First-principles data

Within r2SCAN on HSE06 geometries, Ni_Ga in wurtzite gallium nitride (charge -1, spin 1, about C1 symmetry, nucleus: Ga with 4 N at 1.90 to 1.96 Å, 3.15 Å from the atom with the most spin) (remark: the isotropic part lacks core polarization; in a test radical the isotropic part was over 25% off the all-electron value) is found to have a gallium-69 contact hyperfine constant of 16.8 MHz and a ⁶⁹Ga anisotropic hyperfine parameter b (A∥ = a + 2b) of 1.05 MHz.
A vacancy of Ga in β-Ga2O3 [C2/m] (charge +1, spin 1, on the Ga site with 4 O at a mean 1.84 Å, about C1 symmetry, nucleus: Ga with 4 O at 1.80 to 1.99 Å, 6.39 Å from the atom with the most spin) was studied in DD-PBE0 on HSE06 geometries (remark: a lower, rearranged state exists; the state is in doubt; the isotropic part lacks core polarization), where its gallium-69 contact hyperfine constant equals -13.7 MHz and its ⁶⁹Ga anisotropic hyperfine parameter b (A∥ = a + 2b) equals 0.68 MHz.